Relaxed structures from a DFT study of W on Si's site at the 30° Shockley partial in Si (Fd-3m)

They can include metastable forms and reference structures, such as a clean host or a free molecule. Learned potentials proposed many of the starting structures, and made any amorphous part.

The defect in the perfect supercell (Si575W, charge -2), relaxed in r2SCAN with forces of up to 0.12 eV/Å left:
576
Lattice="20.0042 -18.8602 0 20.0042 18.8602 0 0 0 15.3993" pbc="T T T"
Si 20.005 -16.504 0
Si 22.226 -15.717 0
Si 15.559 -13.361 0.001
Si 22.228 -13.359 0.001
Si 17.782 -12.574 0
Si 24.45 -12.572 0.001
Si 11.113 -10.217 0
Si 17.783 -10.216 0.001
Si 24.455 -10.213 0.001
Si 13.336 -9.43 0
Si 20.005 -9.43 0.001
Si 13.336 -7.073 0
Si 20.005 -7.073 0.001
Si 26.663 -7.067 0.015
Si 8.89 -6.286 0
Si 15.558 -6.287 0
Si 22.227 -6.288 0.001
Si 28.882 -6.29 -0.001
Si 8.89 -3.928 0
Si 15.559 -3.929 0
Si 22.23 -3.93 0.001
Si 28.902 -3.934 -0.001
Si 4.442 -3.144 -0.001
Si 11.113 -3.142 0
Si 17.782 -3.144 0.001
Si 24.454 -3.146 0.001
Si 31.116 -3.128 0.001
Si 4.444 -0.786 -0.001
Si 11.114 -0.784 0
Si 17.782 -0.787 0
Si 24.452 -0.788 0.001
Si 31.109 -0.777 0.015
Si 6.667 0.001 0
Si 13.336 0.003 0
Si 20.005 0 0
Si 26.676 -0.003 0
Si 6.668 2.358 0
Si 13.335 2.361 -0.001
Si 20.004 2.358 0
Si 26.673 2.355 0
Si 33.34 2.352 0.001
Si 8.89 3.146 0
Si 15.559 3.146 0
Si 22.227 3.143 0
Si 28.895 3.144 0
Si 35.562 3.142 0
Si 8.893 5.503 -0.002
Si 22.225 5.501 -0.001
Si 28.894 5.5 0
Si 11.114 6.299 -0.001
Si 17.778 6.29 -0.001
Si 24.449 6.287 -0.001
Si 31.117 6.286 0
Si 24.448 8.645 -0.001
Si 13.342 9.42 0.011
Si 20 9.432 -0.001
Si 26.671 9.431 -0.001
Si 13.356 11.774 0.028
Si 26.672 11.789 -0.001
Si 15.571 12.571 0.011
Si 22.224 12.572 -0.001
Si 17.771 15.711 -0.002
Si 20.001 18.859 0
Si 18.891 -15.719 1.925
Si 18.893 -13.361 1.926
Si 25.564 -13.357 1.925
Si 14.447 -12.573 1.925
Si 21.115 -12.574 1.926
Si 14.448 -10.216 1.925
Si 21.116 -10.216 1.926
Si 27.789 -10.21 1.922
Si 10.002 -9.43 1.925
Si 16.67 -9.43 1.925
Si 23.338 -9.43 1.926
Si 10.003 -7.072 1.924
Si 16.67 -7.072 1.925
Si 23.329 -7.072 1.932
Si 30.009 -7.068 1.916
Si 12.224 -6.286 1.924
Si 18.892 -6.288 1.926
Si 25.547 -6.288 1.931
Si 32.232 -6.289 1.931
Si 5.555 -3.929 1.924
Si 12.225 -3.929 1.925
Si 18.894 -3.931 1.926
Si 25.564 -3.93 1.928
Si 32.225 -3.933 1.917
Si 7.778 -3.143 1.925
Si 14.447 -3.142 1.925
Si 21.117 -3.145 1.926
Si 27.789 -3.148 1.918
Si 34.447 -3.149 1.919
Si 1.111 -0.787 1.924
Si 7.779 -0.786 1.924
Si 14.447 -0.784 1.924
Si 21.117 -0.787 1.925
Si 27.785 -0.789 1.927
Si 34.448 -0.792 1.922
Si 3.333 0 1.925
Si 10.002 0.002 1.925
Si 16.671 0 1.925
Si 23.34 -0.002 1.925
Si 30.003 0.014 1.931
Si 36.671 -0.004 1.923
Si 3.335 2.358 1.925
Si 10.003 2.359 1.924
Si 16.67 2.357 1.924
Si 23.339 2.356 1.925
Si 30.002 2.366 1.931
Si 36.673 2.354 1.925
Si 5.557 3.145 1.925
Si 12.225 3.147 1.925
Si 18.892 3.145 1.924
Si 25.562 3.142 1.925
Si 32.228 3.143 1.925
Si 12.225 5.504 1.922
Si 18.89 5.503 1.923
Si 25.561 5.5 1.924
Si 32.229 5.5 1.926
Si 7.781 6.291 1.923
Si 14.453 6.278 1.933
Si 21.114 6.288 1.924
Si 27.783 6.288 1.924
Si 14.447 8.627 1.927
Si 21.113 8.646 1.923
Si 27.783 8.645 1.924
Si 10.006 9.437 1.919
Si 16.665 9.434 1.922
Si 23.336 9.431 1.924
Si 16.687 11.794 1.927
Si 23.338 11.788 1.924
Si 18.904 12.571 1.933
Si 25.56 12.574 1.924
Si 18.891 14.93 1.922
Si 21.113 15.715 1.924
Si 20.004 -16.504 3.85
Si 22.226 -15.717 3.85
Si 24.451 -12.572 3.85
Si 11.113 -10.216 3.85
Si 26.675 -9.427 3.848
Si 13.335 -7.072 3.849
Si 26.673 -7.069 3.85
Si 8.892 -6.286 3.849
Si 15.557 -6.286 3.85
Si 28.9 -6.29 3.842
Si 8.891 -3.929 3.849
Si 15.559 -3.929 3.85
Si 28.896 -3.931 3.848
Si 35.557 -3.931 3.845
Si 4.444 -3.143 3.85
Si 11.113 -3.143 3.85
Si 17.782 -3.145 3.85
Si 31.122 -3.148 3.842
Si 4.446 -0.786 3.85
Si 11.114 -0.785 3.85
Si 17.782 -0.789 3.849
Si 31.114 -0.789 3.85
Si 37.783 -0.789 3.848
Si 6.668 0.001 3.85
Si 13.337 0.002 3.85
Si 20.005 0 3.85
Si 33.338 -0.004 3.848
Si 6.67 2.359 3.85
Si 13.336 2.359 3.849
Si 20.004 2.358 3.849
Si 33.338 2.354 3.85
Si 8.892 3.147 3.849
Si 22.227 3.143 3.849
Si 35.561 3.141 3.85
Si 8.893 5.505 3.849
Si 22.226 5.501 3.848
Si 11.116 6.292 3.848
Si 17.781 6.289 3.849
Si 24.449 6.287 3.849
Si 17.777 8.648 3.846
Si 24.449 8.645 3.848
Si 11.113 8.651 3.845
Si 13.337 9.434 3.845
Si 20.002 9.43 3.849
Si 26.671 9.432 3.848
Si 26.674 11.789 3.847
Si 15.555 12.571 3.845
Si 22.227 14.931 3.849
Si 17.778 15.713 3.848
Si 20.002 18.858 3.849
Si 15.558 -13.362 3.85
Si 22.228 -13.359 3.85
Si 17.78 -12.574 3.85
Si 17.781 -10.217 3.851
Si 24.452 -10.214 3.851
Si 13.336 -9.43 3.85
Si 20.003 -9.431 3.851
Si 19.999 -7.073 3.853
Si 22.219 -6.288 3.855
Si 22.227 -3.93 3.852
Si 24.451 -3.145 3.851
Si 24.45 -0.787 3.851
Si 26.674 -0.001 3.851
Si 26.672 2.357 3.851
Si 15.562 3.138 3.854
Si 28.892 3.151 3.854
Si 15.561 5.492 3.854
Si 28.892 5.506 3.852
Si 31.117 6.287 3.85
Si 13.327 11.794 3.855
Si 20.014 11.789 3.854
Si 22.233 12.573 3.853
Si 18.891 -15.719 5.775
Si 18.893 -13.361 5.775
Si 25.563 -13.357 5.775
Si 14.446 -12.575 5.775
Si 21.115 -12.574 5.775
Si 14.447 -10.217 5.775
Si 21.117 -10.216 5.776
Si 27.786 -10.211 5.775
Si 10.001 -9.429 5.775
Si 16.669 -9.43 5.776
Si 23.339 -9.43 5.776
Si 10.002 -7.072 5.775
Si 16.665 -7.072 5.775
Si 23.337 -7.071 5.776
Si 30.005 -7.067 5.773
Si 12.225 -6.286 5.775
Si 18.886 -6.288 5.776
Si 25.561 -6.288 5.775
Si 32.233 -6.29 5.775
Si 5.558 -3.929 5.774
Si 12.225 -3.929 5.775
Si 18.892 -3.93 5.776
Si 25.564 -3.93 5.776
Si 32.223 -3.93 5.774
Si 7.78 -3.143 5.774
Si 14.448 -3.143 5.775
Si 21.115 -3.144 5.776
Si 27.789 -3.148 5.776
Si 34.449 -3.149 5.774
Si 1.111 -0.787 5.774
Si 7.781 -0.785 5.774
Si 14.448 -0.786 5.774
Si 21.115 -0.786 5.775
Si 27.784 -0.789 5.776
Si 34.448 -0.79 5.774
Si 3.333 0 5.774
Si 10.003 0.002 5.775
Si 16.673 -0.006 5.775
Si 23.338 0 5.775
Si 30.007 -0.001 5.775
Si 36.671 -0.004 5.775
Si 16.673 2.348 5.774
Si 3.335 2.358 5.775
Si 10.004 2.36 5.774
Si 23.338 2.358 5.775
Si 30.004 2.357 5.775
Si 36.673 2.354 5.775
Si 5.557 3.145 5.775
Si 12.226 3.147 5.774
Si 18.893 3.143 5.774
Si 25.561 3.144 5.775
Si 32.228 3.141 5.775
Si 12.225 5.504 5.774
Si 18.892 5.502 5.773
Si 25.56 5.502 5.774
Si 32.228 5.499 5.775
Si 7.782 6.291 5.775
Si 14.449 6.288 5.774
Si 21.116 6.287 5.774
Si 27.781 6.293 5.775
Si 14.443 8.648 5.773
Si 21.115 8.645 5.773
Si 27.782 8.648 5.774
Si 10.006 9.434 5.774
Si 16.667 9.433 5.773
Si 23.339 9.43 5.774
Si 16.665 11.791 5.773
Si 23.349 11.788 5.774
Si 18.892 12.572 5.774
Si 25.568 12.574 5.774
Si 18.89 14.93 5.774
Si 21.113 15.715 5.774
Si 20.004 -16.504 7.7
Si 22.226 -15.717 7.7
Si 15.558 -13.362 7.7
Si 22.228 -13.359 7.7
Si 17.78 -12.575 7.7
Si 24.451 -12.572 7.701
Si 11.113 -10.216 7.7
Si 17.782 -10.217 7.7
Si 24.453 -10.213 7.701
Si 13.336 -9.43 7.7
Si 20.004 -9.431 7.7
Si 26.675 -9.427 7.702
Si 13.335 -7.072 7.7
Si 19.999 -7.073 7.698
Si 26.673 -7.069 7.701
Si 8.893 -6.286 7.701
Si 15.557 -6.287 7.701
Si 22.219 -6.287 7.697
Si 28.9 -6.291 7.706
Si 8.891 -3.929 7.7
Si 15.559 -3.929 7.7
Si 22.227 -3.93 7.7
Si 28.898 -3.932 7.703
Si 35.558 -3.932 7.703
Si 4.445 -3.143 7.699
Si 11.114 -3.143 7.7
Si 17.782 -3.146 7.702
Si 24.451 -3.145 7.701
Si 31.123 -3.148 7.707
Si 4.446 -0.785 7.699
Si 11.114 -0.786 7.7
Si 17.783 -0.789 7.701
Si 24.45 -0.787 7.699
Si 31.114 -0.789 7.701
Si 37.783 -0.79 7.7
Si 6.668 0.002 7.699
Si 13.337 0.001 7.699
Si 20.005 0 7.7
Si 26.674 -0.001 7.701
Si 33.339 -0.005 7.702
Si 6.67 2.359 7.7
Si 13.337 2.357 7.699
Si 20.004 2.357 7.7
Si 26.672 2.357 7.699
Si 33.338 2.353 7.7
Si 8.892 3.147 7.7
Si 15.562 3.137 7.695
Si 22.227 3.143 7.7
Si 28.893 3.149 7.697
Si 35.561 3.14 7.7
Si 8.893 5.505 7.701
Si 15.561 5.492 7.693
Si 22.226 5.501 7.7
Si 28.892 5.505 7.697
Si 11.116 6.292 7.701
Si 17.781 6.288 7.698
Si 24.449 6.287 7.7
Si 31.117 6.287 7.7
Si 17.778 8.647 7.699
Si 24.449 8.645 7.699
Si 11.114 8.65 7.703
Si 13.339 9.433 7.702
Si 20.003 9.43 7.697
Si 26.672 9.432 7.7
Si 13.329 11.793 7.692
Si 20.014 11.789 7.693
Si 26.675 11.789 7.701
Si 15.557 12.57 7.703
Si 22.235 12.573 7.694
Si 22.228 14.931 7.699
Si 17.778 15.712 7.7
Si 20.002 18.858 7.7
Si 18.891 -15.719 9.625
Si 18.893 -13.361 9.625
Si 25.564 -13.357 9.626
Si 14.447 -12.574 9.625
Si 21.115 -12.574 9.625
Si 14.448 -10.216 9.625
Si 21.117 -10.216 9.625
Si 27.789 -10.21 9.628
Si 10.002 -9.43 9.625
Si 16.671 -9.43 9.626
Si 23.339 -9.43 9.626
Si 10.003 -7.072 9.626
Si 16.67 -7.073 9.625
Si 23.331 -7.071 9.62
Si 30.009 -7.069 9.631
Si 12.225 -6.286 9.626
Si 18.893 -6.288 9.626
Si 25.549 -6.289 9.62
Si 32.232 -6.289 9.615
Si 5.556 -3.928 9.624
Si 12.225 -3.929 9.625
Si 18.895 -3.931 9.626
Si 25.564 -3.93 9.624
Si 32.227 -3.934 9.631
Si 34.448 -3.151 9.63
Si 7.779 -3.143 9.624
Si 14.448 -3.143 9.625
Si 21.117 -3.145 9.626
Si 27.789 -3.148 9.632
Si 1.111 -0.786 9.624
Si 7.78 -0.785 9.625
Si 14.448 -0.785 9.625
Si 21.117 -0.787 9.625
Si 27.785 -0.789 9.623
Si 34.448 -0.794 9.628
Si 3.333 0.001 9.624
Si 10.002 0.001 9.624
Si 16.671 -0.001 9.625
Si 23.34 -0.002 9.626
Si 30.004 0.01 9.62
Si 36.671 -0.005 9.626
Si 3.335 2.358 9.625
Si 10.002 2.358 9.625
Si 16.67 2.356 9.624
Si 23.338 2.356 9.625
Si 30.002 2.363 9.62
Si 36.673 2.353 9.625
Si 5.557 3.146 9.625
Si 12.225 3.145 9.624
Si 18.892 3.144 9.624
Si 25.562 3.142 9.625
Si 32.228 3.142 9.626
Si 12.226 5.502 9.626
Si 18.891 5.502 9.624
Si 25.561 5.5 9.624
Si 32.229 5.499 9.624
Si 7.782 6.291 9.627
Si 14.454 6.276 9.615
Si 21.114 6.288 9.624
Si 27.783 6.287 9.625
Si 14.449 8.625 9.621
Si 21.113 8.646 9.624
Si 27.783 8.645 9.625
Si 10.007 9.436 9.63
Si 16.666 9.433 9.623
Si 23.337 9.431 9.623
Si 16.689 11.793 9.622
Si 23.339 11.789 9.623
Si 18.905 12.571 9.615
Si 25.561 12.575 9.624
Si 18.892 14.93 9.626
Si 21.114 15.716 9.623
Si 20.005 -16.504 11.55
Si 22.226 -15.716 11.55
Si 15.559 -13.362 11.55
Si 22.229 -13.359 11.55
Si 11.113 -10.217 11.55
Si 13.336 -9.431 11.55
Si 26.662 -7.067 11.537
Si 8.89 -6.286 11.549
Si 28.88 -6.29 11.547
Si 8.891 -3.928 11.549
Si 4.443 -3.143 11.549
Si 11.113 -3.142 11.55
Si 31.116 -3.131 11.548
Si 4.444 -0.786 11.549
Si 11.114 -0.785 11.55
Si 17.782 -0.787 11.55
Si 31.109 -0.78 11.538
Si -0.003 -0.001 11.549
Si 6.667 0.001 11.549
Si 13.336 0.002 11.55
Si 20.005 0 11.55
Si 6.668 2.358 11.55
Si 13.336 2.36 11.55
Si 20.003 2.358 11.549
Si 26.673 2.355 11.549
Si 8.89 3.146 11.549
Si 15.56 3.144 11.549
Si 22.227 3.143 11.549
Si 35.562 3.141 11.55
Si 15.556 5.5 11.55
Si 22.226 5.501 11.549
Si 28.894 5.5 11.55
Si 11.114 6.298 11.549
Si 17.779 6.29 11.548
Si 24.449 6.287 11.549
Si 31.117 6.285 11.55
Si 17.776 8.648 11.549
Si 24.448 8.645 11.549
Si 13.342 9.42 11.537
Si 20 9.432 11.548
Si 26.671 9.431 11.549
Si 13.351 11.775 11.522
Si 20.003 11.79 11.55
Si 26.672 11.789 11.549
Si 15.569 12.57 11.537
Si 22.226 12.573 11.548
Si 22.225 14.93 11.549
Si 17.771 15.712 11.548
Si 17.782 -12.574 11.55
Si 24.45 -12.571 11.55
Si 17.783 -10.216 11.55
Si 24.455 -10.213 11.551
Si 20.006 -9.431 11.551
Si 26.677 -9.426 11.553
Si 13.336 -7.073 11.55
Si 20.006 -7.073 11.551
Si 15.559 -6.287 11.55
Si 22.228 -6.287 11.551
Si 15.559 -3.929 11.55
Si 22.23 -3.929 11.55
Si 28.901 -3.933 11.552
Si 35.557 -3.934 11.554
Si 17.783 -3.145 11.55
Si 24.454 -3.146 11.551
Si 24.452 -0.788 11.55
Si 37.785 -0.79 11.551
Si 26.676 -0.003 11.551
Si 33.339 -0.006 11.553
Si 33.34 2.351 11.55
Si 28.895 3.143 11.55
Si 8.894 5.502 11.552
Si 11.115 8.651 11.554
Si 18.897 -15.711 13.475
Si 18.898 -13.356 13.475
Si 25.556 -13.368 13.475
Si 14.447 -12.575 13.475
Si 21.119 -12.57 13.475
Si 14.448 -10.217 13.475
Si 21.121 -10.213 13.475
Si 27.782 -10.233 13.475
Si 10.002 -9.43 13.474
Si 16.67 -9.431 13.475
Si 23.343 -9.427 13.476
Si 29.993 -9.435 13.474
Si 10.002 -7.072 13.474
Si 16.67 -7.073 13.475
Si 23.344 -7.07 13.475
Si 29.983 -7.079 13.471
Si 12.224 -6.286 13.475
Si 18.893 -6.288 13.475
Si 25.567 -6.288 13.476
W 32.239 -6.293 13.476
Si 5.556 -3.928 13.474
Si 12.225 -3.929 13.475
Si 18.894 -3.93 13.475
Si 25.569 -3.931 13.475
Si 32.227 -3.903 13.475
Si 7.778 -3.142 13.474
Si 14.448 -3.143 13.475
Si 21.117 -3.144 13.475
Si 27.792 -3.148 13.475
Si 34.452 -3.129 13.474
Si 1.107 -0.79 13.474
Si 7.78 -0.784 13.474
Si 14.448 -0.785 13.475
Si 21.117 -0.787 13.475
Si 27.788 -0.792 13.475
Si 34.468 -0.778 13.476
Si 3.329 -0.004 13.474
Si 10.002 0.003 13.474
Si 16.671 0 13.475
Si 23.34 -0.002 13.475
Si 30.01 -0.004 13.476
Si 36.68 0.011 13.474
Si 3.331 2.352 13.474
Si 10.003 2.361 13.474
Si 16.669 2.357 13.474
Si 23.338 2.356 13.474
Si 30.006 2.352 13.475
Si 36.681 2.364 13.475
Si 5.551 3.138 13.475
Si 18.892 3.145 13.474
Si 25.562 3.142 13.475
Si 32.229 3.14 13.475
Si 12.225 3.151 13.474
Si 12.225 5.508 13.473
Si 18.89 5.503 13.473
Si 25.56 5.5 13.474
Si 32.229 5.497 13.475
Si 7.769 6.278 13.475
Si 14.447 6.297 13.473
Si 21.113 6.288 13.473
Si 27.783 6.288 13.474
Si 21.112 8.646 13.473
Si 27.783 8.645 13.474
Si 14.442 8.65 13.473
Si 16.662 9.435 13.472
Si 23.336 9.431 13.473
Si 16.662 11.79 13.473
Si 23.338 11.789 13.474
Si 18.882 12.569 13.473
Si 25.56 12.574 13.474
Si 18.886 14.927 13.473
Si 21.107 15.712 13.473
Si 26.675 -9.426 15.397
Si 35.556 -3.933 15.394
Si 37.785 -0.79 15.397
Si 33.338 -0.004 15.397
Si 15.555 5.502 15.397
Si 17.775 8.649 15.395
Si 11.115 8.652 15.394
Si 20.001 11.79 15.397
Si 22.224 14.93 15.397
